First-principles data

initially bare α-Al2O3(0001), after replacing 2.9 O per nm² by 2 Cl each, 1.37 nm² cell by r2SCAN+rVV10 (remark: a rebuilt layer, which a real surface needn't reach) -> number of severed backbonds in the slab cell 5
pristine rutile SnO2(110) after adsorption of 2.3 HBr/nm², 1.29 nm² cell by r2SCAN+rVV10 (remark: sensitive to the slab's thickness) -> number of severed backbonds in the slab cell 0
amorphous Si2N2O whose surface holds 1.7 NH2, 3.4 OH and 3.4 NH per nm², following adsorption of 5.1 HCl per nm², 1.18 nm² cell by r2SCAN+rVV10 (remark: a rebuilt layer, which a real surface needn't reach; one patch of a glass that a learned potential made; the starting surface has a lower form) -> number of severed backbonds in the slab cell 2
gold (100) surface, bare before adsorption, with 5.9 × 10¹⁴ I atoms/cm² adsorbed, 1.34 nm² cell by r2SCAN+rVV10 -> number of severed backbonds in the slab cell 0
clean ZrN(100) surface after uptake of 19.1 F atoms/nm², 0.84 nm² cell by r2SCAN+rVV10 (remark: a rebuilt layer, which a real surface needn't reach; the slab may be too thin) -> number of severed backbonds in the slab cell 17
rearranged bare C54-TiSi2(001) carrying 0.6 adsorbed I per nm², 1.57 nm² cell by r2SCAN+rVV10 -> number of severed backbonds in the slab cell 0
a rearranged form of hydroxylated tetragonal SrTiO3(001), SrO-ended, with OH that bridge two Sr and lattice OH, after replacing 1.7 OH per nm² by F, 1.21 nm² cell by r2SCAN+rVV10 -> number of severed backbonds in the slab cell 0
rearranged hydroxyl-terminated (OH) hexagonal La2O3(0001) slab in which Cl atoms replace 2.5 OH groups per nm², 1.20 nm² cell by r2SCAN+rVV10 (remark: a rebuilt layer, which a real surface needn't reach) -> number of severed backbonds in the slab cell 3
initially bare Rh(100), after adsorbing 27.9 F per nm², 1.15 nm² cell by r2SCAN+rVV10 (remark: a rebuilt layer, which a real surface needn't reach; its electronic state is in doubt; r2SCAN+rVV10's magnetism here may be an artefact) -> number of severed backbonds in the slab cell 55
initially bare Si(111), with adatoms and rest atoms (2×2), after adsorbing 5.2 Cl per nm², 1.53 nm² cell by r2SCAN+rVV10 (remark: a rebuilt layer, which a real surface needn't reach) -> number of severed backbonds in the slab cell 7
rearranged bare β-Si3N4(0001) after 3-for-1 replacement of nitrogen by bromine (4.0 N replaced per nm²), 1.50 nm² cell by r2SCAN+rVV10 (remark: a rebuilt layer, which a real surface needn't reach) -> number of severed backbonds in the slab cell 5